K2ZrO3 (Cmmm) by HSE12 → calculated band gap 4.3 eV
TiAu2Cd (Fm-3m) by HSE06 → calculated band gap 0.0 eV
Sr2CuO2Cl (R-3m), on the lattice of Sr2CuO2Br by DD-PBE0 → calculated band gap 5.0 eV
zinc aluminate (Imma) by HSEsol → calculated band gap 5.1 eV
ZrSSe (P63mc) by HSE06+D3 → calculated band gap 1.4 eV; vs expt.: ZrSSe (P-3m1): band gap 1.46 eV (single crystal, n-type, approximate)
Ru3PtCu2Al6 (I4mm) by HISS → calculated band gap 0.0 eV
BaAg2SnS4 (I222) by r2SCAN+D3(BJ) → calculated band gap 0.8 eV; vs expt.: band gap 1.77 eV (orthorhombic, single crystal)
Ca4AsSeSCl (I-4m2), ε = +1% along [100], all other strain components zero by B3LYP → calculated band gap 2.7 eV
Ti2Sn (P63/mmc), (0001) plane strained biaxially by -3% by PBEsol → calculated band gap 0.0 eV
Li2GeSe2Te (Imm2), (001) plane strained biaxially by +1.5% by HISS+SOC → calculated band gap 1.9 eV
ScSbO4 (P21/c) by HSE12 → calculated band gap 4.5 eV
Mg3Cd2ZnTe6 (P3m1) by HISS → calculated band gap 2.3 eV
zirconium monosilicide (Pm-3m) by LDA → calculated band gap 0.0 eV; vs expt.: ZrSi (B27, Pnma): band gap 0 eV (metallic, no gap)
Ca2SnS4 (Pbam) by HSE06 → calculated band gap 1.8 eV; vs expt.: Ca2SnS4 (orthorhombic): band gap 2.32 eV
AuAg (I41/amd) by HSE12s → calculated band gap 0.0 eV
HfMoZn4 (F-43m) by HSE12 → calculated band gap 0.0 eV